First-principles data

| Formula | Space group | Case | Functional | Remark | Result |
|---|---|---|---|---|---|
| Cd3Zn2S2Te3 | Imm2 | (100) slab, 8.6 Å film | DFT-HSE06 | - | computed band-gap energy 2.0 eV |
| rock-salt MnN | Fm-3m | Pb substituting for Mn, 1 in 16 | DFT-HSE06 | not the ground state | substitution energy 4.1 eV |
| Mg8Ag2In | Imm2 | (010) surface, 7.1 Å film | DFT-HSE06 | - | DOS within ~0.2 eV of EF 0.288 states/eV per atom |
| Ge2Te2S | Cmc21 | (100) slab, 7.7 Å film | DFT-r2SCAN | - | DOS within ~0.2 eV of EF 0.363 states/eV per atom |
| KNaAuAsO4 | I-4 | - | DFT-PBEsol | doubtful: the gap is so narrow that the bands may be inverted | directionally averaged hole effective mass (harmonic mean) 2.722 mₑ |
| HfZr2S2Te3Se | Cm | - | optB88-vdW | doubtful: it includes the strain energy of another functional's geometry | ΔHf -1.3 eV/atom |
| HfVGa intermetallic | P4/nmm | (100) slab, 9.2 Å film | DFT-HSE06 | - | DOS within ~0.2 eV of EF 0.664 states/eV per atom |
| PdAu2In intermetallic | P4/mmm | neutral palladium vacancy (V(Pd)), 32-atom cell | DFT-r2SCAN | - | DOS within ~0.4 eV of EF 0.368 states/eV per atom |
| Nb3Ru | - | (010) film, about 9 Å thick ({110} on the underlying cubic axes), with Mo for the outermost Nb | SG4 | doubtful | DOS within ~0.2 eV of EF 1.039 states/eV per atom |
| BeSeO | P213 | - | DFT-PBEsol | doubtful: the cell and its end members may not have kept one structure | mixing enthalpy with respect to Pa-3 BeO2 and Pa-3 BeSe2 161.7 meV/atom |
| CaTl3 intermetallic | Pm-3m | (111) slab, 5.5 Å film | DFT-HSE06 | doubtful: it includes the strain energy of another functional's geometry | γ_surf 0.4 J/m² |
| Pd6Au5In intermetallic | Immm | (001) slab, 18.7 Å film | r²SCAN+SOC | - | work function Φ 5.2 eV |